DFT results

| compound | symmetry | system | method | result |
|---|---|---|---|---|
| In4Al2NP5 | Pm, No. 6 | - | MACE-MPA-0 (machine-learned potential) | bulk modulus 83 GPa |
| GaGeP | P3m1 | +4.5% shear strain between [0001] and [11-20] | HSE | lowest optical phonon at the zone centre (negative if imaginary) 65.80 cm⁻¹ |